Simulation summary

unsupported c-HfO2(111) film (P-43m, 5 cation layers), 4 H2O adsorbed on each surface per 44 Å² cell
functional: r2SCAN+rVV10
remark: this method missed its lab check; the film left that phase as it relaxed, and what it became depends on the search; the bare film was held to its symmetry
ΔE per adsorbed H2O with respect to the clean film (negative when adsorption is favored): -1.284 eV